Pb2SSe (space group R-3m), neutral interstitial Se (Se_{i}), 28 atoms per supercell, pure elements as reference by DFT-r2SCAN (remark: doubtful: it includes the strain energy of another functional's geometry) => energy of formation 1.41 eV
GeSiO4 (space group Cmmm), neutral Si vacancy, 24-atom cell, from the pure elements by MACE-MPA-0 (machine-learned potential) => energy of formation 13.44 eV
In8Se5S3 (space group Pm), neutral S vacancy (V_{S}) (site 3 of 3), 32 atoms per supercell, pure elements as reference by PBE+D3(BJ) => energy of formation 2.54 eV
SnSiO4 (space group Pc), neutral O vacancy (V_{O}) (site 3 of 4), 24 atoms per supercell, pure elements as reference by SevenNet-0 (machine-learned potential) => energy of formation 3.97 eV
MoSiC2 (space group R3m), neutral O in an interstitial position (O_{i}), 28 atoms per supercell, pure elements as reference by DFT-PBEsol (remark: doubtful: it includes the strain energy of another functional's geometry) => energy of formation -0.58 eV
Ga2NP (space group R3m), neutral Li in an interstitial position (Li_{i}), 28 atoms per supercell, pure elements as reference by PET-MAD-S 1.6 (machine-learned potential) => energy of formation 0.11 eV
ZnCdSSe (space group Cm), neutral antisite Se on the Cd sublattice (Se_{Cd}) (site 1 of 3), 36 atoms per supercell, pure elements as reference by DFT-PBE => energy of formation 2.72 eV
AgCuBr2 (space group P-4m2), neutral Ag vacancy (V_{Ag}), 32 atoms per supercell, pure elements as reference by r2SCAN+D3(BJ)-ATM => energy of formation -0.20 eV
aluminium antimonide (space group Cmc2_1), neutral antisite Sb on the Al sublattice (Sb_{Al}), biaxially strained by +1.2% in the (11-20) plane, supercell of 32 atoms, aluminum-rich by PET-OMat-S (machine-learned potential) => energy of formation 1.68 eV
MoWS2Se2 (space group P3m1), neutral S vacancy (V_{S}) (next to 3 Mo), 24 atoms per supercell, pure elements as reference by PET-OMat-S+D3(BJ) (machine-learned potential) => energy of formation 3.56 eV
Al6Cu2NiCo (space group P3m1), neutral Al vacancy (V_{Al}) (next to 3 Cu and 3 Ni), 30 atoms per supercell, pure elements as reference by PET-MAD-S 1.6 (machine-learned potential) => energy of formation 2.43 eV
TiHfGe2O8 (space group Immm), neutral antisite Hf on the Ge sublattice (Hf_{Ge}), 36 atoms per supercell, pure elements as reference by LAK (remark: doubtful: it includes the strain energy of another functional's geometry) => energy of formation -5.45 eV
YSc2Al3N6 (space group C2), neutral H interstitial, 36-atom cell, from the pure elements by DFT-PBEsol => energy of formation 1.33 eV
IrLaSi3 (space group I4mm), neutral antisite Ir on the Si sublattice (Ir_{Si}) (5-fold site), 25 atoms per supercell, pure elements as reference by rSCAN (remark: doubtful: it includes the strain energy of another functional's geometry) => energy of formation -0.37 eV
Al2PAs (space group P3m1), neutral Al vacancy (V_{Al}) (site 5 of 6), 48 atoms per supercell, pure elements as reference by MACE-MPA-0 (machine-learned potential) => energy of formation 4.16 eV
Ni2CoSi6 (space group Immm), neutral interstitial Co (Co_{i}), 36 atoms per supercell, pure elements as reference by DFT-PBEsol => energy of formation 0.03 eV
C15 MgZn2 (space group Fd-3m), neutral Mg vacancy, 24-atom cell, Mg-rich by PET-OMat-S (machine-learned potential) => energy of formation 0.95 eV
Ge3Si3C2 (space group R3m), neutral Si-on-Ge antisite (next to 4 Si), 32-atom cell, from the pure elements by PET-OMat-S (machine-learned potential) => energy of formation -0.26 eV
α-Si3N4 (space group P31c), neutral Si interstitial, 28-atom cell, Si-rich by DFT-PBEsol => energy of formation 5.45 eV
LuRbOS (space group R3m), neutral Lu vacancy (V_{Lu}), 28 atoms per supercell, pure elements as reference by r2SCAN+rVV10 (remark: doubtful: it includes the strain energy of another functional's geometry) => energy of formation 8.95 eV
Cd6SSe5 (space group R3), neutral antisite S on the Se sublattice (S_{Se}) (site 2 of 3), 24 atoms per supercell, pure elements as reference by SevenNet-l3i5+D3(BJ) (machine-learned potential) => energy of formation -0.22 eV
Mg2ZnO3 (space group P-3m1), neutral O vacancy (next to 3 Mg and 3 Zn), under +1.2% of biaxial strain in the (0001) plane ({111} on the underlying cubic axes), 24-atom cell, from the pure elements by DFT (LDA) => energy of formation 5.93 eV
Mo3B2 (space group P4/mbm), neutral Mo vacancy (V_{Mo}) (6-fold site), Mo-rich limit, 30-atom supercell by DFT-PBE => energy of formation 2.62 eV
Sn4GeSi7 (space group Pm), neutral Si vacancy (V_{Si}) (site 5 of 7), 24 atoms per supercell, pure elements as reference by DFT-PBEsol => energy of formation 1.64 eV
InAl3Sb4 (space group Pmm2), neutral Li interstitial, 32-atom cell, from the pure elements by MACE-MPA-0 (machine-learned potential) => energy of formation -0.21 eV
SnSiC2 (space group P3m1), neutral Sn vacancy (V_{Sn}) (site 3 of 3), 36 atoms per supercell, pure elements as reference by DFT-PBEsol => energy of formation 5.46 eV
O3-RhNaO2 (space group R-3m), neutral H in an interstitial position (H_{i}), 28 atoms per supercell, pure elements as reference by DFT-PBEsol => energy of formation 1.47 eV
half-Heusler PtMgSb, neutral antisite Sb on the Pt sublattice (Sb_{Pt}), 24 atoms per supercell, pure elements as reference by LAK (remark: doubtful: it includes the strain energy of another functional's geometry) => energy of formation 2.89 eV
AlMoB MAB phase (space group Cmcm), neutral Mo vacancy (V_{Mo}), 30 atoms per supercell, pure elements as reference by DFT (LDA) (remark: doubtful: it includes the strain energy of another functional's geometry) => energy of formation 3.11 eV
rubidium magnesium hydride (space group Pm-3m), neutral H vacancy (V_{H}), 40 atoms per supercell, pure elements as reference by DFT (LDA) (remark: doubtful: it includes the strain energy of another functional's geometry) => energy of formation 1.53 eV
B4NP3 (space group Pmm2), neutral B interstitial, 32-atom cell, from the pure elements by DFT-PBEsol (remark: doubtful: it includes the strain energy of another functional's geometry) => energy of formation 0.95 eV
Ga6PAs5 (space group P3m1), neutral antisite P on the As sublattice (P_{As}) (site 1 of 5), 36 atoms per supercell, pure elements as reference by DFT-PBEsol => energy of formation -0.16 eV